First-principles data

1. low-density non-crystalline InGaZnO₄ (mass density 5.53 g/cm³), O atom (bonded to 3 In; 3.75 Å from the defect) at an O vacancy (charge +2; the missing O was bonded to 2 In and 1 Zn; nearest metals Zn at 2.8 Å, In at 2.9 Å, Zn at 3.2 Å, In at 3.3 Å and Ga at 3.6 Å): DFT (r2SCAN) (remark: such values missed their lab check; a learned potential made the glass) quadrupole coupling C_Q of ¹⁷O 4.63 MHz, field-gradient asymmetry η 0.39
2. Si(100)-(2×1):F with F–Si–Si–F dimers, Cl atom (in AlCl2; bonded to Al; Cl-Al 2.13 Å) of reacted AlCl3 (split into AlCl2F (with F from the slab, on F) and Cl (on Si)), coverage = 0.85/nm2: r2SCAN on r2SCAN+rVV10 geometries (remark: other products may be lower) Bader charge of Cl (ground state) -0.78 e, Bader charge of Cl (with the core hole, counting its charge) -0.01 e, adsorbate's gain of Bader electrons with the core hole (which overstates the charge transfer) 0.16